formula	space group	system	theory	remark	energy relative to the Amm2 ordering [meV atom⁻¹]
W₂Ru₄IrPt	P1, No. 1	-	HSE	doubtful: it includes the strain energy of another functional's geometry	-3.365
Ta₂V₂CrRh	Cm, No. 8	-	mBEEF	doubtful: it includes the strain energy of another functional's geometry	10.87
NaLi₂Ba₃SbBi₂	Cm, No. 8	-	HSE	doubtful: it includes the strain energy of another functional's geometry	2.947
Ti₄Ir₂Si₃Ge	Cm, No. 8	-	HSE12+SOC	doubtful: it includes the strain energy of another functional's geometry	-1.162
Sr₂PdLiAs₂	Pmma, No. 51	-	SCAN+rVV10	doubtful: it includes the strain energy of another functional's geometry	29.04
Sn₂GeSi₅	Ima2, No. 46	-	WC	doubtful: it includes the strain energy of another functional's geometry	7.483
Nb3VAu2	P1	-	PET-OMAD-S (machine-learned potential)	-	9.519
SrPtSbAs	P21/m	-	PET-OMAD-S (machine-learned potential)	-	6.714
GaAl3P2As2	Cmm2	-	r²SCAN	-	0.358
Mn₂Ga₂AlIn	Pmm2, No. 25	Pmm2 ordered phase, 0% dissimilar pairs	r²SCAN	doubtful	-1.493
Ga₄As₃Bi	Amm2, No. 38	ordered, space group Imm2	SevenNet-0 (machine-learned potential)	-	-0.001
Yb3Ag2HgGe3	Imm2	-	r²SCAN	-	0.566
KTlInF₇	Imma, No. 74	Imm2 ordered phase, 0% dissimilar pairs	r²SCAN	-	-1.947
La₃Ag₂NiGa₂Sn	Cm, No. 8	-	HSE	doubtful: it includes the strain energy of another functional's geometry	3.151
GaSc₂N₃	Cmcm, No. 63	Cmcm ordered phase, 44% dissimilar pairs	GGA-PBEsol	-	-27.03
GaAl₃SbPAs₂	Imm2, No. 44	Imm2 ordered phase, 100% dissimilar pairs	BEEF-vdW	doubtful: it includes the strain energy of another functional's geometry	7.565